hexagonal lanthanum disilicide (P6/mmm) | PBEsol | density of states within about 0.2 eV of the Fermi energy 0.697 states/eV per atom | avg. Fermi velocity vF 5.872 10⁵ m/s